GGA-PBEsol predicts that SrBiFeTiO6 (space group R3) (remark: not the ground state) has an atomic volume of 12.2 Å^3/atom. r2SCAN+rVV10 gives Ti2PdNiSi4 (space group Pm) (uniaxially strained by -3.6% along [010], zero transverse strain) an electronic DOS in a window of about ±0.2 eV centered on the Fermi energy of 0.352 states/eV per atom, an E(ε) − E(0) of 17.26 meV atom⁻¹ and a stress along the uniaxial loading direction (positive for tension) of -11.84 GPa. vdW-DF-C09 gives V2MoSe2Te4 (space group P3m1) (remark: doubtful: it includes the strain energy of another functional's geometry) an E_f of -0.37 eV/atom. GGA-PBEsol predicts that Cr5Ge3C (space group P63/mcm) has an E_f of -0.09 eV/atom. r2SCAN+D3(BJ) gives C9H8BrNO2 (space group P-1) (at 6 GPa) an orientationally averaged effective hole mass (harmonic average) of 0.795 mₑ. HSE gives ordered Cs0.5K0.5CuC2 (space group P4/mmm) a calculated min. direct gap of 3.095 eV. PET-OMAD-S (machine-learned potential) gives Mo6InSi (space group P4/mmm) an isotropic shear modulus μ (Hill approximation) of 43.84 GPa, a VRH Young's modulus of 123.4 GPa, a C11 of 275.2 GPa, a C12 of 182.2 GPa, a C13 of 201.8 GPa and a C33 of 264.8 GPa. r²SCAN gives WPt3 (space group R-3m) a C33 of 466.0 GPa, a C44 of 69.93 GPa, a νH of 0.380, an aggregate compressional wave velocity VP of 4.244 km/s, a polycrystalline transverse sound velocity of 1.865 km/s and a Debye temperature (elastic) of 252.2 K.